Q: What does HSE06 give for an Ar interstitial (Ar_i) in tetragonal ordered In0.5Al0.5P in P-4m2, #115?
A: The nearest-neighbour Ar–Al distance, charge state +2 is 2.51 Å and the nearest-neighbour Ar–Al distance, charge state 0 is 2.58 Å.